At the RPBE on rescaled rev-vdW-DF2 geometries level, P in place of one Pd atom in the top plane of the Pd(111) surface (remark: the same calculation in rev-vdW-DF2 missed its lab check on pure metals) shows a substitutional impurity formation energy (μ_P set by gaseous PH3 minus 3/2 H2, μ_Pd by bulk solid Pd) of -1.46 eV and an energy change on moving the impurity to this site from an equivalent site 4.5 Å below the surface of -0.65 eV. At the PBE0-D3(BJ)//ωB97X-D3(BJ) level, the dissociative attachment process e + YCl3(PH3) → Cl⁻ + YCl2(PH3) in the gas phase (remark: not checked against measurements) shows a thermodynamic energy threshold E_thr at 0 K of 2.06 eV. According to DFT-r2SCAN, a Zn atom (bonded to 4 O; 3.49 Å from the defect) at an O vacancy (charge +2; the missing O was bonded to 1 Ga and 3 Zn; nearest metals Ga at 2.1 Å, Zn at 2.2 Å, Zn at 2.3 Å, Zn at 2.7 Å and Zn at 3.2 Å) in amorphous indium gallium zinc oxide with an atomic ratio of In:Ga:Zn = 2:1:2 (remark: such values missed their lab check; a learned potential made the glass; includes a lasting rearrangement of the glass) has a ⁶⁷Zn quadrupole coupling C_Q (eQV_zz/h) of -17.4 MHz and an EFG asymmetry parameter η of 0.72. According to r2SCAN+rVV10, tricarbonyl(1,3-cyclohexadiene)ruthenium adsorbed on bare Co(0001) (undissociated, 1.19 molecules/nm²) has a shortest interfacial Ru-Co bond, adsorbate Ru to substrate Co of 2.57 Å, a shortest interfacial O-Co bond, adsorbate O to substrate Co of 2.16 Å, a shortest interfacial C-Co bond, adsorbate C to substrate Co of 1.85 Å, a maximum change in Ru–C bond length upon adsorption of 0.252 Å, a maximum change in C–O bond length upon adsorption of 0.101 Å and a largest C-C bond length change upon adsorption of -0.014 Å. According to r2SCAN-D4//ωB97X-D3(BJ), gaseous RuBr4 (name: ruthenium tetrabromide) has a singlet–triplet splitting ΔEST (triplet minus singlet, no ZPE) of 0.21 eV and a ΔEel (quintet − singlet) of 0.02 eV. At the r2SCAN ΔSCF level, a Zn atom (neighbours O at 1.95, 2.04 and 2.05 Å; H at 1.61 Å; nearest metal Zn at 2.75 Å; 1.61 Å from the defect) at an O vacancy holding two H (charge 0; as two H on metals; the missing O was bonded to 3 Zn; nearest metals Zn at 1.6 Å, Zn at 2.1 Å, Zn at 2.3 Å, Zn at 3.1 Å and In at 3.7 Å) in amorphous InGaZnO4 (cooled at 270 K/ps) (remark: not checked against measurements; a learned potential made the glass) shows a Zn 2p core-level shift (CLS) from the mean Zn binding energy in the pristine film of 0.09 eV. At the DFT-HSE06 level, an O substitutional on As (O(As)) in CuAu-ordered GaAlAs2 (atomically ordered alloy) shows a distance between O and its nearest neighbor Al in the +1 charge state of 1.76 Å, an off-centre displacement of the O atom at charge +1 of 0.67 Å, a distance between O and its nearest neighbor Al in the -1 charge state of 1.73 Å and an off-centre displacement of the O atom at charge -1 of 1.08 Å. According to r2SCAN+rVV10, BH3 on the (0001) face of low-quartz SiO2 bearing 9.7 geminal silanol groups per nm² (undissociated, 0.70 molecules/nm²) has a shortest interfacial B-O bond, adsorbate B to substrate O of 1.63 Å and a maximum change in B–H bond length upon adsorption of 0.029 Å. At the DFT-PBEsol level, Mg-doped rutile TiO2 with 1 Mg replacing Ti and 1 O vacancy per 8 formula units (most stable candidate in the search, -2% biaxially strained (110) layer with Cm symmetry, rutile prototype axes with b ≥ a, monodomain at 0 K with no strain relaxation) (remark: the same calculation in r2SCAN+rVV10 missed its lab check; for one orientation of the dopants; the cell is polar, so this may be a frozen ferroelectric's response; r2SCAN+rVV10 missed a lab check of how strain shifts anatase's soft mode; undoped rutile TiO2 comes out much too soft) shows an electric-field-induced polarisation at 1 MV/cm along the softer of the two film-normal directions of 6.63 μC/cm2 and an energy stored per unit volume at a through-thickness field of 1 MV/cm of the softer polarity of 3.32 J/cm³. According to PBE0-D3(BJ)//ωB97X-D3(BJ), dissociative electron capture by AlCl yielding Al⁻ + Cl in the gas phase (remark: not checked against measurements) has a thermodynamic energy threshold E_thr at 0 K of 4.60 eV. According to PBEsol on r2SCAN geometries, an added Cu atom in a-SiO2 (q = 0, mean over supercells) (remark: not checked against measurements; a learned potential made the glass) has an energy barrier to migrate 10 Å from the most stable site of 0.46 eV. According to r2SCAN molecular dynamics, one impact of a neutral 14.3 eV Xe atom on bare (111) face of Pt (45° off-normal incidence, aimed along a line 1.17 Å from one top-layer Pt atom and 1.94 Å from another, substrate temperature 0 K) (remark: one trajectory, not a mean) has a max. Xe depth relative to the highest host atom (positive below, negative above) of -1.67 Å, a r_min(projectile–Pt) over the trajectory of 2.00 Å and a max. recoil KE of any Pt slab atom of 4.44 eV. According to rev-vdW-DF2 on r2SCAN+rVV10 geometries, Re adatom on free-standing 1H-MoS2 monolayer with a MoS_3 vacancy cut from the upper face, one Mo removed with three of its S neighbours (remark: the same calculation in r2SCAN+rVV10 missed its lab check) has a most favourable site energy, adatom on the perfect sheet taken as zero of -6.61 eV. At the rev-vdW-DF2 level, the reaction CH3CCHC(CH2)O* → CH3CCHCCH2* + O* on Al/Co-terminated CoAl(110) (remark: not checked against measurements) shows a reaction energy for separately adsorbed reactants and products of -0.65 eV. According to DFT-PBEsol, interstitial F at the coincidence interface of Si-terminated CoSi2(111) with N-terminated WC-type TaN(0001) (one solute atom per 0.86 nm², matched at 7:12 surface cells, rotated by 10.9°, TaN strained by -2.2% and -2.2%) (remark: the same calculation in r2SCAN missed its lab check; an idealized interface, with no sites tried inside the TaN; a lower structure may exist; the clean interface may be only metastable; the fracture surfaces are metastable; the conductor would break within itself first) has a Rice-Wang change in cleavage work per impurity atom (negative when embrittling), impurity left on the TaN side of the cleaved interface of -2.93 eV. According to PBEsol on HSE06 geometries, the Co interstitial (Co(i)) in m-HfO2 (charge 0, spin 1/2, about C1 symmetry, nucleus: Co with 4 O at 1.92 to 2.16 Å and 5 Hf at 2.60 to 2.75 Å, part of the defect and with the most spin) (remark: not checked against measurements) has an e²Qq/h (⁵⁹Co) of 125 MHz.